Computed values

Calculations on VFeCoAu [#47] with DFT-PBEsol (remark: doubtful) yield a Poisson's ratio (Voigt–Reuss–Hill average) of 0.243, a longitudinal acoustic velocity (polycrystalline average) of 5.509 km/s, a speed of sound (shear waves, polycrystal) of 3.209 km/s and a Debye temperature (elastic) of 456.9 K.

Calculations on pyrochlore Pb2Ta2O7 [Fd-3m] with DFT-r2SCAN yield a Poisson's ratio (Voigt–Reuss–Hill average) of 0.275, a longitudinal acoustic velocity (polycrystalline average) of 5.565 km/s, a speed of sound (shear waves, polycrystal) of 3.101 km/s and a Debye temperature (elastic) of 426.0 K.

With DFT-PBEsol, we obtain for TaAgCu$_{4}$ [#216] a Poisson's ratio (Voigt–Reuss–Hill average) of 0.297, a longitudinal acoustic velocity (polycrystalline average) of 5.114 km/s, a speed of sound (shear waves, polycrystal) of 2.750 km/s and a Debye temperature (elastic) of 388.9 K.

With DFT-PBEsol, we obtain for LuCo$_{2}$As$_{2}$ [#139] a Poisson's ratio (Voigt–Reuss–Hill average) of 0.301, a longitudinal acoustic velocity (polycrystalline average) of 4.824 km/s, a speed of sound (shear waves, polycrystal) of 2.572 km/s and a Debye temperature (elastic) of 348.0 K.

With DFT-PBEsol, we obtain for Cr$_{6}$SnP [#200] a Poisson's ratio (Voigt–Reuss–Hill average) of 0.268, a longitudinal acoustic velocity (polycrystalline average) of 6.401 km/s, a speed of sound (shear waves, polycrystal) of 3.606 km/s and a Debye temperature (elastic) of 519.6 K.

Calculations on CsCl-type TiRu with HISS yield a Poisson's ratio (Voigt–Reuss–Hill average) of 0.254, a longitudinal acoustic velocity (polycrystalline average) of 7.231 km/s, a speed of sound (shear waves, polycrystal) of 4.155 km/s and a Debye temperature (elastic) of 567.9 K.

Calculations on Ba4Pt [Pm-3m] with HISS yield a Poisson's ratio (Voigt–Reuss–Hill average) of 0.249, a longitudinal acoustic velocity (polycrystalline average) of 2.566 km/s, a speed of sound (shear waves, polycrystal) of 1.483 km/s and a Debye temperature (elastic) of 130.3 K.

Calculations on Mg$_{2}$Al$_{6}$N [#225] (cell parameters taken from Mg$_{2}$Sc$_{6}$N) with DFT-HSE06 yield a Poisson's ratio (Voigt–Reuss–Hill average) of 0.412, a longitudinal acoustic velocity (polycrystalline average) of 2.039 km/s, a speed of sound (shear waves, polycrystal) of 0.788 km/s and a Debye temperature (elastic) of 96.11 K.

With DFT (LDA), we obtain for Sc$_{3}$AlO [#221] a Poisson's ratio (Voigt–Reuss–Hill average) of 0.228, a longitudinal acoustic velocity (polycrystalline average) of 7.690 km/s, a speed of sound (shear waves, polycrystal) of 4.565 km/s and a Debye temperature (elastic) of 598.8 K.

Calculations on RbKZnS [#216] with DFT-PBEsol (remark: doubtful) yield a Poisson's ratio (Voigt–Reuss–Hill average) of 0.286, a speed of sound (shear waves, polycrystal) of 1.756 km/s and a Debye temperature (elastic) of 189.2 K.

Calculations on TiMo$_{4}$Cu [#216] with DFT-r2SCAN yield a Poisson's ratio (Voigt–Reuss–Hill average) of 0.354, a longitudinal acoustic velocity (polycrystalline average) of 5.673 km/s, a speed of sound (shear waves, polycrystal) of 2.696 km/s and a Debye temperature (elastic) of 356.4 K.

With DFT-r2SCAN, we obtain for La3RuSi [Pm-3m] a Poisson's ratio (Voigt–Reuss–Hill average) of 0.298, a longitudinal acoustic velocity (polycrystalline average) of 4.025 km/s, a speed of sound (shear waves, polycrystal) of 2.159 km/s and a Debye temperature (elastic) of 228.7 K.